crystal & symmetry & functional & alloy formation enthalpy from the R$\bar{3}$m parent compounds Sc$_2$CS and In$_2$CS [meV/atom] \\
\hline
monoclinic Sc$_5$In$_3$C$_4$S$_4$ & Cm & DFT-PBEsol & 24.25 \\